First-principles data

| Formula | System | Functional | Remark | Result |
|---|---|---|---|---|
| amorphous InGaZnO₄ generated with a cooling rate of 3 K/ps | O atom (bonded to 3 In and 1 Zn; 3.53 Å from the defect) at an O vacancy holding two H (charge +2; as one H on metal and a hydroxyl; the missing O was bonded to 2 In and 1 Zn; nearest metals In at 2.1 Å, Zn at 2.1 Å, In at 2.2 Å, Ga at 2.9 Å and Zn at 3.4 Å) | DFT (r2SCAN) | not checked against measurements; a learned potential made the glass; without the cell's charged background, about 0.2 eV higher per unit of positive charge; with the core hole its sign may differ | initial-state ΔBE(O 1s) vs. the O mean in the defect-free film 0.20 eV; ΔEB(O 1s, initial state) with respect to the same site in the defect-free cell 0.07 eV |
| H atom transfer from adsorbed CH₃CNC(CH₂)CH₂ to the Al-terminated θ-CuAl₂(001) surface, leaving CH₂C(CH₂)NCCH₂* | - | harmonic transition-state theory on r²SCAN+rVV10//rev-vdW-DF2 | the same calculation in rev-vdW-DF2 missed its lab check on barriers; the surface itself rearranges | log10 k_fwd (s⁻¹) at 200 °C 4.0; log10 k_fwd (s⁻¹) at 300 °C 5.6; log10 k_fwd (s⁻¹) at 400 °C 6.7; log10(k_rev/s⁻¹) at 300 °C, per site at unit coverages 6.1 |
| Si(001)-(2×1):H at an in-plane strain of −1.5% | reaction BH3(g) + H* → BH2* + H2(g) (exchange with a surface group; the two bonds swap partners) at a surface Si atom, cell cross-section 2.29 nm² parallel to the surface | ωB97M-V//r²SCAN+rVV10 | not checked against measurements; a higher saddle may lie on the way; no saddle was found | energy barrier measured from the adsorbed state 0.81 eV |
| Si₃N₄ on (001)-oriented Si | interstitial H (charge -1; 1.1 Å into the amorphous Si3N4 from the interface; nearest its centre are H at 0.0 Å, Si at 1.5 Å and Si at 2.2 Å) in a stack | PBEsol on HSE06 geometries | atoms' shifts narrowly missed their lab check; one small model of the interface | defect-induced initial-state Si 2p core-level shift for one atom 1.5 Å from the defect center -0.94 eV; defect-induced initial-state Si 2p core-level shift for one atom 2.2 Å from the defect center -0.35 eV; initial-state N 1s binding-energy shift caused by the defect (one atom 2.4 Å from the defect's centre, the 4th highest in value of 4 sorts there) -0.93 eV; defect-induced N 1s core-level binding energy shift (initial-state approximation, single atom at 2.4 Å from the defect centre, 3rd highest in value of 4 groups there) -0.86 eV; change in N 1s binding energy on introducing the defect (initial-state model, single-atom value, 2nd highest among 4 kinds of site 2.4 Å from the defect centre) -0.80 eV; defect-induced initial-state N 1s binding-energy shift for one atom 2.4 Å from the defect center (highest value among 4 site types at that distance) -0.44 eV |
| t-Hf₀.₅Zr₀.₅O₂ (100) slab in vacuum (P42/nmc, 8 cation layers) | (hkl) in the 3.6 × 3.6 × 5.2 Å cell setting, Hf/Zr ordered in alternate planes, in-plane εxx = εyy = -1.5%, no adsorbates | r²SCAN+rVV10 | not checked against measurements; the film left that phase as it relaxed, and what it became depends on the search | average metal–oxygen bond distance for surface O bonded to 3 cations 2.13 Å; average Bader charge of 3-fold coordinated surface O -1.31 e |
| isolated neutral Xe–Lu atom pair | lowest-energy electronic solution found, vs. two non-interacting atoms | scalar-relativistic CCSD(T) | not checked against measurements | pair potential V(r) at r = 2.2 Å 4.688 eV; pair potential V(r) at r = 2.4 Å 2.517 eV; pair potential V(r) at r = 2.6 Å 1.325 eV; pair potential V(r) at r = 2.8 Å 0.713 eV |
| clean (110) surface of molybdenum | reaction Mo(NtBu)2(NMe2)2 → Mo(NtBu)2(NMe2)* + NMe2* (Mo(NtBu)2(NMe2)2 = bis(tert-butylimido)bis(dimethylamido)molybdenum) at a full inhibitor layer of ethanol (bound by EtOH → C2H5O* + ½ H2; 5.9 per nm²), less one molecule per cell,, cell footprint 1.54 nm² | r²SCAN+rVV10 | not checked against measurements; a product has no bond to the surface, and might desorb; the inhibitors move aside, over an unknown barrier; the reference layer relaxed to a lower form | energy change of reaction from isolated reactants to adsorbed products 0.06 eV |
| OH-terminated amorphous SiO₂ (4.1 OH nm⁻²) | reaction O-H* + GeCl4 → O-GeCl3* + HCl, cell footprint 1.45 nm², gas pressure set to 10 Pa | transition-state theory on ωB97M-V//r²SCAN+rVV10 | r2SCAN+rVV10 missed its lab check on sticking probabilities; a higher saddle may lie on the way; one patch of a glass that a learned potential made; the adsorbed and transition states count from slightly different forms of the surface; the slab has a lower form | Arrhenius activation energy at 250 °C, relative to the adsorbed state 1.03 eV; log10 of the surface reaction rate constant relative to the adsorbed state, k in s⁻¹, T = 250 °C 1.6 |